DFT results

Q: What does rev-vdW-DF2 give for solid Ni(C11H25NPS)2 (C11H25NPS has SMILES CC(C)N=P([S-])(C(C)(C)C)C(C)(C)C) (molecular crystal, space group P21/c, 4 formula units per primitive cell)?
A: The mean r(Ni–S) is 2.392 angstrom, the mean r(Ni–N) is 1.921 angstrom, the min. intermol. S-H dist. is 2.73 angstrom, the min. intermol. C-H dist. is 2.82 angstrom and the shortest H···H contact between neighboring molecules is 2.28 angstrom.